| Formula | Symmetry | System | Method | Result |
|---|---|---|---|---|
| Ti2Si3 | Fmmm | neutral H interstitial, 30-atom cell | LDA | average DOS within approximately ±0.4 eV of the Fermi level 0.366 states/eV per atom |
| ordered TiIrSi0.25Ge0.75 | #6 | - | r2SCAN | average DOS within approximately ±0.4 eV of the Fermi level 0.630 states/eV per atom; energy of mixing ΔE_mix (reference states: TiIrSi and TiIrGe, both in space group Pnma) -2.387 meV/atom |
| Ti2AlC MAX phase | - | C-site O, 1 of 8 replaced | vdW-DF2 | average DOS within approximately ±0.4 eV of the Fermi level 0.433 states/eV per atom |
| α-Ta2C | - | C-site Cl, 25% Cl doping | r2SCAN | average DOS within approximately ±0.4 eV of the Fermi level 0.454 states/eV per atom |